Cu2GaInO4 (No. 164) (uniaxial strain ∥ [0001]: +2%) was studied in GGA-PBE (remark: doubtful: the gap is so narrow that the bands may be inverted), where its hole effective mass (harmonic mean over directions) equals 2.340 m_e. GeInNi2 (No. 225) was studied in r²SCAN, where its D(E) averaged from about 0.2 eV below to about 0.2 eV above E_F equals 0.363 states/eV per atom and its mean Fermi velocity ⟨v_F⟩ equals 6.683 10⁵ m/s. MoS2Se2W (No. 187) ((0001) in-plane biaxial strain of +3%) was studied in PET-OMat-S+D3(BJ) (machine-learned potential) (remark: without LO-TO splitting), where its top zone-centre optical mode equals 438 cm^-1. Cd2SSe (No. 166) was studied in RPBE (remark: doubtful), where its D(E) averaged from about 0.2 eV below to about 0.2 eV above E_F equals 0.069 states/eV per atom. Within GFN1-xTB (tight binding), CHfN3Ti3 (No. 38) ((100) in-plane biaxial strain of +1.5%) is found to have a volume of 9.9 A^3/atom. Within LDA, GeO2Zn (No. 129) is found to have a computed min. direct gap of 1.932 eV. Within r2SCAN+rVV10, CPbSiSn (No. 160) is found to have a D(E) averaged from about 0.2 eV below to about 0.2 eV above E_F of 0.340 states/eV per atom and a mean Fermi velocity ⟨v_F⟩ of 8.608 10⁵ m/s. Within GGA-PBEsol, InPb4Te5 (No. 139) (uniaxial strain ∥ [100]: -2%) is found to have a computed band-gap energy of 0.00 eV. Within PET-MAD-S 1.6 (machine-learned potential), CaH2 (No. 136) (under an applied pressure of 16 GPa) is found to have a min. optical phonon freq. at Γ (imag. as negative) of -590.8 cm^-1. Within vdW-DF-cx, MgO2Pb (No. 99) (remark: doubtful: it relaxed to a cell whose proportions differ from the given one's by over 8%; without LO-TO splitting) is found to have a top zone-centre optical mode of 536 cm^-1. Within r²SCAN, NiPd3Pt4Si8 (No. 6) is found to have a length of lattice vector a of 5.994 Å, a unit-cell edge length b of 3.518 Å, a unit-cell parameter c of 11.08 Å, a mass per unit volume of 9.829 g/cm³, an average nearest-neighbor distance of 2.403 Å and a conventional unit-cell parameter β of 90.06 degrees. Within PET-OMat-S (machine-learned potential), Ge3Si (No. 160) ((0001) in-plane biaxial strain of -1.5%) is found to have a min. optical phonon freq. at Γ (imag. as negative) of 66.40 cm^-1.